Simulation summary

* CaZrZn2 (P4/mmm, tetragonal): DFT-r2SCAN formation energy -0.24 eV per atom
* Y2RuPt3Al4 (P-4m2, tetragonal): DFT-r2SCAN formation energy -1.09 eV per atom
* La3Ti2N6 (I4/mmm, tetragonal): DFT-r2SCAN formation energy -1.63 eV per atom
* LiAlPo2 (I-42d, tetragonal): r²SCAN+rVV10 formation energy -0.55 eV per atom
* Zr2Cu4GaAl (P-3m1, trigonal): DFT-r2SCAN formation energy -0.38 eV per atom
* CuReF6 (P-1, triclinic): DFT-r2SCAN formation energy -2.14 eV per atom
* Sc4Ir2Au (R-3m): DFT-r2SCAN formation energy -0.93 eV per atom
* C15H8F5NO3 (P21): r²SCAN+rVV10 formation energy -0.41 eV per atom
* LiMgInCl6 (P-31c, trigonal): DFT-r2SCAN formation energy -1.79 eV per atom
* CaMnInBr5 (C2/c, monoclinic): r²SCAN+U+rVV10 formation energy -1.46 eV per atom
* NaAg2Bi3S6 (C2/m, monoclinic): DFT-r2SCAN formation energy -0.49 eV per atom
* La4Mn2As5 (P-3m1, trigonal): r²SCAN+rVV10 formation energy -1.45 eV per atom
* Sb2O3 (C2/m, monoclinic): r²SCAN+rVV10 formation energy -1.38 eV per atom; vs experiment: Sb2O3 (phase not stated): formation enthalpy -164.9 kcal/mol (298 K)
* CuAl5Te8 (P-42m, tetragonal): r²SCAN+rVV10 formation energy -0.48 eV per atom
* BaCu3Ti4O12 (Im-3): DFT-r2SCAN formation energy -2.51 eV per atom
* Zr4NiZn (I422, tetragonal): DFT-r2SCAN formation energy -0.22 eV per atom
* C26H24CoN2O12 (P-1, triclinic): r²SCAN+rVV10 formation energy -0.45 eV per atom
* MoCrP (Pnma, orthorhombic): DFT-r2SCAN formation energy -0.42 eV per atom
* PbCrIO6 (P312, trigonal): DFT-r2SCAN formation energy -1.19 eV per atom
* RbHg2Cl5 (P21/m): r²SCAN+rVV10 formation energy -1.22 eV per atom
* YAg2SbS4 (P2/m, monoclinic): DFT-r2SCAN formation energy -0.86 eV per atom
* RbBeSbTe3 (P21/m, monoclinic): r²SCAN+rVV10 formation energy -0.52 eV per atom
* Zr3ZnN (Cmcm, orthorhombic): DFT-r2SCAN formation energy -1.01 eV per atom
* ScTi3 (P63/mmc, hexagonal): DFT-r2SCAN formation energy 0.07 eV per atom